Relaxed structures from a DFT study of the ligand transfer F* + BCl3 → Cl* + BFCl2, which hands Cl to a top In atom (originally bonded to 6 F; already with 1 Cl in place of as many F) on InF3(01-12)

They can include metastable forms and reference structures, such as a clean host or a free molecule. Learned potentials proposed many of the starting structures, and made any amorphous part.

A slab (BCl4F71In24), relaxed in r2SCAN+rVV10 with the first 24 atoms held:
100
Lattice="11.4597 0 0 5.7299 10.2496 0 0 0 27.5" pbc="T T F"
F 4.925 1.24 6.003
F 10.655 1.24 6.003
F 7.801 6.435 6
F 13.531 6.436 6
F 10.554 8.828 6.565
F 16.284 8.828 6.565
F 7.689 9.105 6.56
F 13.419 9.105 6.56
F 5.389 3.709 6.727
F 11.118 3.709 6.727
F 2.524 3.971 6.723
F 8.254 3.971 6.723
In 0.406 0.037 7.272
In 6.136 0.037 7.272
F 1.966 1.437 7.312
F 7.696 1.437 7.312
In 3.796 2.465 7.317
In 9.526 2.465 7.317
In 6.662 5.218 7.319
In 12.392 5.218 7.319
F 4.825 6.239 7.313
F 10.555 6.239 7.314
In 9 7.645 7.278
In 14.73 7.645 7.277
F 4.731 0.996 8.482
F 10.439 0.973 8.473
F 7.575 6.703 8.47
F 13.285 6.713 8.465
F 9.623 8.368 9.127
F 15.354 8.381 9.119
F 6.767 9.594 9.137
F 12.515 9.587 9.117
F 3.685 3.334 9.2
F 9.496 3.315 9.226
F 6.629 4.29 9.175
F 12.341 4.268 9.17
F 11.545 6.719 10.484
F 5.84 6.773 10.486
F 2.997 0.882 10.589
F 8.807 5.888 10.638
F 14.543 5.907 10.571
F 8.767 0.87 10.692
F 11.683 1.748 10.719
F 5.958 1.765 10.692
In 12.701 5.099 11.039
In 4.087 2.562 11.102
In 6.934 5.109 11.076
In 9.795 7.643 11.09
In 15.526 7.655 11.079
In 6.95 10.236 11.129
In 12.673 10.24 11.092
In 9.842 2.579 11.167
F 5.071 4.321 11.519
F 13.651 8.449 11.456
F 7.961 8.482 11.535
F 8.043 3.454 11.649
F 10.871 9.345 11.556
F 16.62 9.335 11.6
F 2.316 3.46 11.737
F 10.939 4.243 11.728
F 13.037 5.923 12.929
F 4.274 1.774 13.023
F 7.158 5.987 12.954
F 4.396 6.896 12.996
F 10.167 6.89 12.993
F 7.049 0.612 13.076
F 1.464 0.662 13.104
F 10.098 1.869 13.137
F 6.289 3.518 13.638
F 14.88 9.277 13.678
F 9.245 9.198 13.874
F 12.124 3.432 14.323
F 8.95 4.078 14.39
F 6.343 8.702 14.61
F 3.573 4.144 14.658
In 4.927 2.536 14.849
In 7.145 5.04 14.801
In 13.211 5.11 14.8
In 4.459 7.873 14.838
In 10.16 7.617 14.938
F 12.056 8.527 14.852
In 13.401 10.103 14.912
In 10.324 2.669 15.048
In 7.797 10.205 14.966
F 11.363 5.956 15.269
F 3.218 1.609 15.547
F 8.624 1.567 15.536
F 5.623 6.296 15.507
F 8.482 6.463 15.452
F 14.298 6.693 15.456
F 5.975 0.897 15.572
F 6.144 3.722 16.121
F 14.81 9.119 16.161
Cl 11.681 0.927 16.287
F 12.949 4.284 16.834
Cl 9.168 8.999 16.776
Cl 10.211 3.887 17.233
B 12.074 4.522 17.935
Cl 11.892 6.268 18.312
F 12.341 3.7 18.938
